Relaxed structures from a DFT study of rock-salt MgO with 2 Ga for Mg and 2 Li for Mg in 16 formula units; lowest arrangement found, stress-free

They can include metastable forms, forms that only their symmetry keeps from distorting, and reference structures, such as a clean host or a free molecule. Many lattices were held, and may come from another functional. Learned potentials proposed many of the starting structures, and made any amorphous part.

A crystal, started in the rock salt structure (GaLiMg6O8), loosely relaxed in PBEsol with the lattice free:
{"group": "Fmmm", "cell": {"a": 8.399, "b": 11.846, "c": 11.866}, "sites": [["Ga", "8i", 0, 0, 0.3704], ["Li", "8i", 0, 0, 0.1168], ["Mg", "16k", 0.25, 0.1244, 0.25], ["Mg", "16m", 0, 0.2459, 0.1247], ["Mg", "16o", 0.2435, 0.1239, 0], ["O", "8h", 0, 0.1192, 0.5], ["O", "8h", 0, 0.1289, 0], ["O", "16j", 0.25, 0.25, 0.1252], ["O", "16m", 0, 0.1249, 0.2561], ["O", "16n", 0.2355, 0, 0.3747]]}

A crystal, started in the rock salt structure (GaLiMg6O8), loosely relaxed in PBEsol with the lattice free:
{"group": "Cm", "cell": {"a": 11.856, "b": 8.392, "c": 8.384, "beta": 134.95}, "sites": [["Ga", "2a", 0.2549, 0.5, 0.0005], ["Ga", "2a", 0.4968, 0, 0.9963], ["Li", "2a", 0.0082, 0, 0.0087], ["Li", "2a", 0.2441, 0, 0.4858], ["Mg", "2a", 0.0043, 0, 0.5035], ["Mg", "2a", 0.2472, 0, 0.0011], ["Mg", "2a", 0.2551, 0.5, 0.509], ["Mg", "2a", 0.4968, 0, 0.4983], ["Mg", "4b", 0.0048, 0.2458, 0.2538], ["Mg", "4b", 0.2499, 0.2432, 0.2539], ["Mg", "4b", 0.2516, 0.2497, 0.7479], ["Mg", "4b", 0.4976, 0.2525, 0.7484], ["O", "2a", 0.0011, 0.5, 0.2453], ["O", "2a", 0.0017, 0, 0.7463], ["O", "2a", 0.0155, 0.5, 0.7716], ["O", "2a", 0.2449, 0.5, 0.7521], ["O", "2a", 0.245, 0.5, 0.2392], ["O", "2a", 0.2551, 0, 0.2503], ["O", "2a", 0.2575, 0, 0.7632], ["O", "2a", 0.487, 0.5, 0.2413], ["O", "4b", 0.0007, 0.2646, 0.0006], ["O", "4b", 0.0012, 0.2498, 0.5011], ["O", "4b", 0.2509, 0.2556, 0.5013], ["O", "4b", 0.2511, 0.2561, 0.0009]]}

A crystal, started in the rock salt structure (GaLiMg6O8), loosely relaxed in PBEsol with the lattice free:
{"group": "C2/m", "cell": {"a": 11.842, "b": 8.384, "c": 8.385, "beta": 134.82}, "sites": [["Ga", "4i", 0.1285, 0.5, 0.0038], ["Li", "4i", 0.1194, 0, 0.4953], ["Mg", "4i", 0.1216, 0, 0.9961], ["Mg", "4i", 0.129, 0.5, 0.5026], ["Mg", "8j", 0.1211, 0.2453, 0.742], ["Mg", "8j", 0.1284, 0.2472, 0.2571], ["O", "4i", 0.1106, 0.5, 0.2292], ["O", "4i", 0.1243, 0, 0.2438], ["O", "4i", 0.1247, 0.5, 0.756], ["O", "4i", 0.1396, 0, 0.7693], ["O", "8j", 0.1249, 0.2554, 0.4998], ["O", "8j", 0.125, 0.2561, 0.9999]]}

A crystal, started in the rock salt structure (GaLiMg6O8), loosely relaxed in PBEsol with the lattice free:
{"group": "Fmm2", "cell": {"a": 8.384, "b": 11.841, "c": 11.895}, "sites": [["Ga", "8c", 0, 0.1268, 0.1267], ["Li", "8c", 0, 0.1201, 0.3775], ["Mg", "8b", 0.25, 0.25, 0.2533], ["Mg", "8b", 0.25, 0.25, 0.496], ["Mg", "8c", 0, 0.1235, 0.6225], ["Mg", "8c", 0, 0.1273, 0.8734], ["Mg", "8d", 0.2428, 0, 0.4956], ["Mg", "8d", 0.248, 0, 0.2534], ["O", "4a", 0, 0, 0.0055], ["O", "4a", 0, 0, 0.2361], ["O", "4a", 0, 0, 0.5048], ["O", "4a", 0, 0, 0.7495], ["O", "8c", 0, 0.2429, 0.007], ["O", "8c", 0, 0.249, 0.2432], ["O", "16e", 0.2437, 0.125, 0.1248], ["O", "16e", 0.2444, 0.1252, 0.8746]]}

A crystal, started in the rock salt structure (GaLiMg6O8), relaxed in PBEsol with the lattice free:
{"group": "P4/mmm", "cell": {"a": 5.939, "c": 4.187}, "sites": [["Ga", "1d", 0.5, 0.5, 0.5], ["Li", "1b", 0, 0, 0.5], ["Mg", "2e", 0, 0.5, 0.5], ["Mg", "4j", 0.2433, 0.2433, 0], ["O", "1a", 0, 0, 0], ["O", "1c", 0.5, 0.5, 0], ["O", "2f", 0, 0.5, 0], ["O", "4k", 0.2634, 0.2634, 0.5]]}

A crystal, started in the rock salt structure (GaLiMg6O8), relaxed in r2SCAN+rVV10 with the lattice free:
{"group": "P4/mmm", "cell": {"a": 5.908, "c": 4.163}, "sites": [["Ga", "1d", 0.5, 0.5, 0.5], ["Li", "1b", 0, 0, 0.5], ["Mg", "2e", 0, 0.5, 0.5], ["Mg", "4j", 0.243, 0.243, 0], ["O", "1a", 0, 0, 0], ["O", "1c", 0.5, 0.5, 0], ["O", "2f", 0, 0.5, 0], ["O", "4k", 0.2631, 0.2631, 0.5]]}

A crystal, started in the rock salt structure (GaLiMg6O8), relaxed in LDA with the lattice free:
{"group": "P4/mmm", "cell": {"a": 5.872, "c": 4.137}, "sites": [["Ga", "1d", 0.5, 0.5, 0.5], ["Li", "1b", 0, 0, 0.5], ["Mg", "2e", 0, 0.5, 0.5], ["Mg", "4j", 0.243, 0.243, 0], ["O", "1a", 0, 0, 0], ["O", "1c", 0.5, 0.5, 0], ["O", "2f", 0, 0.5, 0], ["O", "4k", 0.263, 0.263, 0.5]]}
